unsupported 7-cation-layer ZrO2 (110) slab cleaved from the cubic Fm-3m phase, bare, held to its symmetry by HSE06 on r2SCAN+rVV10 geometries (remark: not checked against measurements; keeps its phase only while its symmetry is held; the k-mesh can miss a band edge) -> IP (average of both sides) 5.79 eV, electron affinity referenced to the mean vacuum level of the two surfaces 1.35 eV, calculated bandgap energy (counting any surface states) 4.44 eV
bare (0001) face of ruthenium, reaction SiH3(NiPr2) → SiH3* + NiPr2* (SiH3(NiPr2) = (diisopropylamino)silane), 1.01 nm² cell, gas at 10 Pa by transition-state theory on optB88-vdW//r2SCAN+rVV10 (remark: r2SCAN+rVV10 missed its lab check on sticking probabilities; a lower, reacted state exists; other bonds change too; with estimated vibrations) -> log10 of the site-normalised net rate (s⁻¹) at 150 °C, parallel reactions not considered 4.3, log10 of the site-normalised net rate (s⁻¹) at 250 °C, parallel reactions not considered 4.3, log10 of the site-normalised net rate (s⁻¹) at 350 °C, parallel reactions not considered 4.3, log10 of the site-normalised net rate (s⁻¹) at 450 °C, parallel reactions not considered 4.2
ZnSe (space group F-43m), substitutional Sc on the Zn site at the (111) intrinsic stacking fault, charge +1 by r2SCAN meta-GGA (remark: not checked against measurements) -> dopant segregation energy at the site closest to the fault plane, taken from the side of the polar fault with the lower dopant energy, negative values meaning segregation is favored -0.058 eV
low-density a-InGaZnO4 (ρ = 5.53 g/cm³), O atom (bonded to 2 In and 1 Ga at 1.81 to 2.14 Å), defect-free, quenched sample 1 by LAK on r2SCAN geometries (remark: such values missed their lab check; a learned potential made the glass) -> ¹⁷O NMR quadrupolar coupling parameter C_Q 4.28 MHz
Si(100) (2×1) reconstructed surface with every dimer atom capped by one H, MoOCl4 adsorbed, 1.18 nm² cell by r2SCAN+rVV10 (remark: an electron probably moves on adsorption) -> shortest adsorbate–surface Mo–H distance (Mo of the adsorbate, H of the surface) 2.23 Å
single Fe adatom on a free-standing h-BN monolayer containing a single B vacancy by RPBE on r2SCAN+rVV10 geometries (remark: the same calculation in r2SCAN+rVV10 missed its lab check) -> Eb at the lowest-energy site, relative to the free atom (positive = bound) 7.94 eV, ΔETS for atom permeation, referenced to the gas-phase atom -6.88 eV, energy relative to an adatom on the pristine sheet at its deepest site -8.08 eV, transition-state energy of through-layer migration, adatom on the pristine layer as reference -7.03 eV
SiMe3(NEt2) adsorbed on amorphous HfO2 with 6.7 OH per nm², coverage 0.84 per nm², intact by r2SCAN+rVV10 (remark: one small patch, and a learned potential made the glass) -> q_ads (Bader, net) 0.05 e, adsorption-induced vacuum level shift -0.42 eV
(2×1)-reconstructed Ge(100) surface with each dimer capped by one OH and one H and all OH on the same side of the row, band of the bend of OH bonded to Ge (2 modes per cell) at the reacting site before the step O-H* + Hf(NMe2)4 → O-Hf(NMe2)3* + HNMe2, 1.3 nm² cell by rev-vdW-DF2 (remark: not checked against measurements) -> per-cell infrared absorption intensity for light polarized normal to the surface 57 km/mol
elementary step BHBr* + * → BH* + Br* on Mo(321) by r2SCAN+rVV10//rev-vdW-DF2 (remark: the same calculation in rev-vdW-DF2 missed its lab check) -> reaction barrier measured from the adsorbed reactant 0.03 eV
gas-phase dissociative ionization e⁻ + InMe2(NH2) → InMe2 + NH2⁺ + 2 e⁻ by B2GP-PLYP-D3(BJ)//ωB97X-D3(BJ) (remark: not checked against measurements) -> reaction threshold energy from thermochemistry at 0 K 14.33 eV
amorphous SiO2 surface with an OH density of 4.1 nm⁻², reaction [C4H9O3P]H* + HfCp2Me2 → [C4H9O3P]Hf(C5H5)2Me* + CH4 (HfCp2Me2 = bis(cyclopentadienyl)dimethylhafnium) at a full inhibitor layer of butylphosphonic acid (bound by BuPO3H2 + OH* → PC4H10O3* + H2O; 3.4 per nm²), 1.45 nm² cell, gas at 10 Pa by transition-state theory on optB88-vdW//r2SCAN+rVV10 (remark: not checked against measurements; one patch of a glass that a learned potential made; the slab has a lower form; with estimated vibrations) -> log10 of the site-normalised net rate (s⁻¹) at 150 °C, parallel reactions not considered 3.0, log10 of the site-normalised net rate (s⁻¹) at 250 °C, parallel reactions not considered 2.2, log10 of the site-normalised net rate (s⁻¹) at 350 °C, parallel reactions not considered 1.6
gas-phase reaction Ir(hfac)(CO)2 → Ir(CF3)(CO)2 + CF3C(O)CHCO, hfac: hexafluoroacetylacetonate by optB88-vdW//PBE0-D3(BJ) (remark: not checked against measurements) -> ΔH_298K of reaction 262.7 kJ mol⁻¹
MgCl2(10-14), reaction MgH* + Cl* + H2(g) → MgH2* + HCl(g) at a top Mg atom (originally bonded to 5 Cl), 1.56 nm² cell by HSE06-D3(BJ)//r2SCAN+rVV10 (remark: not checked against measurements) -> reaction energy of the ligand's uptake 2.20 eV
an interstitial O2 molecule in amorphous Ga-Zn oxide (Ga:Zn = 1:5), at a site beside a void where it rests at charge 0 as a triplet O2 molecule, with O bonded to Zn at 2.40 Å, and O bonded to no metal, Fermi level at the conduction band minimum, against O2 gas by HISS (remark: a learned potential made the glass; not checked against measurements, and a related check on crystals missed; without dispersion; one site in one model) -> E_f (q = 0) 0.86 eV, E_f (q = -1) -0.74 eV, E_f (q = -2) -1.92 eV
the gas-phase reaction CH2CCCCH2 → CH2CCCCH + H by a collision-limit estimate on ωB97M-V//PBE0-D3(BJ) with Lindemann falloff (remark: not checked against measurements) -> log10 of the upper limit to the rate constant in s⁻¹ at 300 °C in 100 Pa of N2 -13.7
zinc-blende InP, Au incorporated on the In sublattice, net spin 2 μB at charge 0 and 1 μB at charge -1 by r2SCAN meta-GGA (remark: the spin is unsure; such energies were too low in their lab check) -> vertical emission energy for radiative electron capture at charge state 0 0.56 eV, vertical excitation energy from the defect level to the CBM, initial charge state -1 0.77 eV, photon energy of vertical emission on hole capture at charge -1, if radiative 0.26 eV, vertical optical ionization energy, hole to the valence band, initial charge state 0 0.47 eV